Formula; Case; Functional; Remark; Initial-state In 1s core-level binding energy shift relative to the In average in the defect-free film [eV]; Initial-state indium 1s core-electron binding energy minus that of the same atom without the defect [eV]
InGaZnO₄ (amorphous, quench rate = 3 K/ps); "In atom (bonded to 5 O and 1 H; to 5 O without the defect; 2.18 Å from the defect) at interstitial H (charge -1; as H on metal; nearest metals Zn at 1.7 Å, Zn at 1.9 Å, In at 2.2 Å, Ga at 2.7 Å and Ga at 3.1 Å)"; DFT (r2SCAN); "not checked against measurements; a learned potential made the glass; usually not the lowest form at this charge; includes a lasting rearrangement of the glass; without the cell's charged background, about 0.2 eV higher per unit of positive charge; with the core hole its sign may differ"; 0.06; -0.21